Computed values

We ran r2SCAN+D4 on AlGeTe3 [P-1] and found that its electron band mass is 0.38 m0.
When CoSn-type PtTl is calculated with r²SCAN, the volume per atom is 22 Å³/atom.
When B4 magnesium sulfide is calculated with HSE, the calculated electronic band gap is 4.5 eV.
We ran r²SCAN on TiAu2Cd [Fm-3m] and found that its heat of formation is -0.3 eV/atom.